{"compound": "Hf₂Te", "space_group": "C2/m", "method": "DFT-r2SCAN", "elastic stiffness C46 [GPa]": -0.2}
{"compound": "AsMgO₆Pt", "space_group": "P-31c", "method": "DFT-r2SCAN", "elastic shear modulus [GPa]": 78.0, "elastic modulus [GPa]": 199, "Poisson's ratio ν": 0.28, "theoretical density [g/cm^3]": 6.86, "inverse volume compressibility [GPa]": 134, "universal anisotropy index A^U": 0.59}
{"compound": "KNiBr3", "space_group": "P63/mmc", "method": "r2SCAN+U+rVV10", "CBM effective mass [mₑ]": 5.40}
{"compound": "AlFeW", "space_group": "I4mm", "method": "DFT-r2SCAN", "unscreened free-carrier plasma energy ħω_p [eV]": 4.04, "energy of the lowest-lying plasmon [eV]": 21.75, "solar absorptance of an opaque sample [%]": 47, "luminous transmittance T_lum for a 10 nm thin film [%]": 18, "mean imaginary part of the interband dielectric function from 800 to 2500 nm": 23}
{"compound": "Gd2H2IBr3", "space_group": "P3m1", "method": "r2SCAN+rVV10", "ΘCW [K]": -17}
{"compound": "PrCrTeO6", "space_group": "P-31c", "method": "r2SCAN+U shifted to the HSE06 gap", "RI (long-wavelength limit)": 1.93, "ε_inf": 3.72, "refractive index n (λ = 589 nm)": 1.96, "long-wavelength birefringence": 0.058, "optical birefringence at 589 nm": 0.065, "Abbe number": 39}
{"compound": "K2NaVCl6", "space_group": "Fm-3m", "method": "r2SCAN+U+rVV10", "electron DOS effective mass [mₑ]": 7.3, "effective DOS Nc (T = 300 K) [cm⁻³]": 5e+20, "energy separation to the next conduction band of the same spin [eV]": 1.17, "effective mass of holes [mₑ]": 10, "valence-band density-of-states effective mass [mₑ]": 12, "effective valence band density of states (300 K) [cm⁻³]": 1e+21}
{"compound": "BeCsHoS₃", "space_group": "Cmcm", "method": "DFT-HSE06", "remark": "4f levels left out", "computed VBM–CBM gap [eV]": 3.51}
{"compound": "AlCrMgS₄", "space_group": "Imma", "method": "r2SCAN shifted to the HSE06 gap", "index of refraction for a-polarized light (589 nm)": 2.54, "real part of the refractive index for E ∥ b at 589 nm": 2.63, "index of refraction along c at a wavelength of 589 nm": 2.57}
{"compound": "Cl₁₂Fe₃Sr", "space_group": "R3c", "system": "57Fe Mössbauer spectrum", "method": "r2SCAN+rVV10", "δ(Fe) relative to α-Fe [mm/s]": 0.24, "Mössbauer quadrupole splitting of iron [mm/s]": -0.42, "main component Vzz of the EFG tensor at Fe [×10²¹ V/m²]": -2.45, "EFG asymmetry parameter η at the Fe site": 0.44, "sphere-integrated spin moment of Fe [μ_B]": 3.65}
{"compound": "NTi₄Zn₂", "space_group": "Fd-3m", "method": "DFT-r2SCAN", "volume-specific absorption cross-section σ_abs/V of a small sphere in H₂O (400–700 nm) [μm²/μm³]": 14, "volume-specific absorption cross-section σ_abs/V of a small sphere in H₂O (700–1350 nm) [μm²/μm³]": 5.1}
{"compound": "RbLaMo2O8", "space_group": "P4/nnc", "method": "DFT-r2SCAN", "dE_g/dP [meV/GPa]": -52.6, "computed band-gap deformation potential dE_g/d ln V [eV]": 2.25, "computed direct-gap volume deformation potential aV [eV]": 2.84, "inverse volume compressibility [GPa]": 42.8}